Calculated properties

| formula | symmetry | case | theory | result |
|---|---|---|---|---|
| CrCdInF₆ | P312 | - | HSE06 | lowest zone-center optical phonon frequency (negative if imaginary) 49.38 cm-1 |
| SbPSe | Immm | - | PBEsol | lowest zone-center optical phonon frequency (negative if imaginary) -56.14 cm-1 |
| Cu2ZrSe3 | C2/m | - | r²SCAN | lowest zone-center optical phonon frequency (negative if imaginary) 45.78 cm-1; orientation-averaged phonon thermal conductivity at 300 K 1.442 W m-1 K-1; mean κ_lat of the monoisotopic crystal at T = 300 K 1.447 W m-1 K-1 |
| Be₂ZnCdSe₄ | Pm | - | r2SCAN+D3(BJ)-ATM | lowest zone-center optical phonon frequency (negative if imaginary) 49.94 cm-1; ⟨ε_∞⟩ 6.080; long-wavelength index of refraction (isotropic average) 2.466 |
| CdAs2 | I4122 | -2.25% uniaxial strain along [110], other dimensions held | PBEsol | lowest zone-center optical phonon frequency (negative if imaginary) 45.85 cm-1 |
| NbRu2Al | Fm-3m | +1.5% uniaxial strain along [111] | HSE06 | lowest zone-center optical phonon frequency (negative if imaginary) 200.7 cm-1 |
| 6R-PbI₂ | R3̄m | - | r2SCAN+rVV10 | lowest zone-center optical phonon frequency (negative if imaginary) 60.12 cm-1; orientation-averaged phonon thermal conductivity at 300 K 0.872 W m-1 K-1; in-plane (⊥ c) lattice thermal conductivity at 300 K 1.065 W m-1 K-1; c-axis lattice thermal conductivity at 300 K 0.486 W m-1 K-1; mean κ_lat of the monoisotopic crystal at T = 300 K 0.872 W m-1 K-1 |
| InGaAsP | P4̄m2 | -0.75% uniaxial strain along [001] | r²SCAN | lowest zone-center optical phonon frequency (negative if imaginary) 52.32 cm-1 |
| BeCdGe2As4 | I-4 | +1% uniaxial strain along [001] | HSE06 | lowest zone-center optical phonon frequency (negative if imaginary) 73.27 cm-1 |
| Sr₃SeTe₂ | Immm | - | PET-OMat-S (machine-learned potential) | lowest zone-center optical phonon frequency (negative if imaginary) 63.36 cm-1 |
| ordered CdS₀.₇₅Se₀.₂₅ | Pmm2 | - | PBEsol | lowest zone-center optical phonon frequency (negative if imaginary) 40.62 cm-1 |
| orthorhombic Bi₂S₃ | - | - | HSE06+D3 | lowest zone-center optical phonon frequency (negative if imaginary) 17.15 cm-1 |
| Cd₂Sn₂S₃Se | Cm | - | r²SCAN | lowest zone-center optical phonon frequency (negative if imaginary) 30.31 cm-1 |
| InGa2AsSb2 | P3m1 | -4.5% biaxial strain in the (10-10) plane | PBEsol | lowest zone-center optical phonon frequency (negative if imaginary) 24.99 cm-1 |
| MgAu₂Se₄ | I4₁/a | - | MACE-MPA-0 (machine-learned potential) | lowest zone-center optical phonon frequency (negative if imaginary) -65.89 cm-1 |
| Ca₃GaO | Pm3̄m | -1.6% biaxial strain in the (001) plane | r²SCAN | lowest zone-center optical phonon frequency (negative if imaginary) 113.0 cm-1 |
| SrCaAl | P4/nmm | - | HSEsol | lowest zone-center optical phonon frequency (negative if imaginary) 75.49 cm-1 |
| WZr₂TiN₄ | Pmm2 | - | SevenNet-l3i5 (machine-learned potential) | lowest zone-center optical phonon frequency (negative if imaginary) 110.4 cm-1 |
| Ti₂V₂CN₃ | Pm | - | PET-MAD-S 1.6 (machine-learned potential) | lowest zone-center optical phonon frequency (negative if imaginary) 157.6 cm-1 |
| Ba₂SrNAs | P4/mmm | - | PBEsol | lowest zone-center optical phonon frequency (negative if imaginary) -99.58 cm-1 |
| Eu₄MgSe₂Te₃ | R3m | - | r²SCAN | lowest zone-center optical phonon frequency (negative if imaginary) 36.06 cm-1 |
| B20 RuGe | - | +1% uniaxial strain along [110] | PBEsol | lowest zone-center optical phonon frequency (negative if imaginary) 116.0 cm-1 |
| Ca₆SnO₈ | Fm3̄m | - | r²SCAN | lowest zone-center optical phonon frequency (negative if imaginary) 127.9 cm-1; orientation-averaged phonon thermal conductivity at 300 K 8.619 W m-1 K-1; mean κ_lat of the monoisotopic crystal at T = 300 K 8.732 W m-1 K-1 |
| Ra₂YMoO₆ | Fm3̄m | - | PET-MAD-S 1.6 (machine-learned potential) | lowest zone-center optical phonon frequency (negative if imaginary) 93.14 cm-1 |
| V₅Ni | Cmmm | at 1.5 GPa | r²SCAN | lowest zone-center optical phonon frequency (negative if imaginary) 144.8 cm-1 |
| CaPd₂Sn | R3̄m | - | r²SCAN | lowest zone-center optical phonon frequency (negative if imaginary) 75.01 cm-1 |
| Sn₃Ge₄C | P3m1 | +1% uniaxial strain along [0001] | r²SCAN | lowest zone-center optical phonon frequency (negative if imaginary) 36.66 cm-1 |
| Mg₂C | Fm3̄m | - | PET-OMat-S (machine-learned potential) | lowest zone-center optical phonon frequency (negative if imaginary) 362.4 cm-1 |
| AuF₂ | Cmce | +1% uniaxial strain along [001] | rVV10 | lowest zone-center optical phonon frequency (negative if imaginary) 52.99 cm-1 |
| PtAu₂ | C2/m | -2.4% uniaxial strain along [100] | r²SCAN | lowest zone-center optical phonon frequency (negative if imaginary) 69.15 cm-1 |
| GdIrSi3 | I4mm | - | HSE06 | lowest zone-center optical phonon frequency (negative if imaginary) 102.8 cm-1 |
| AcLuTe₃ | Cmcm | - | HSE06 | lowest zone-center optical phonon frequency (negative if imaginary) 41.65 cm-1 |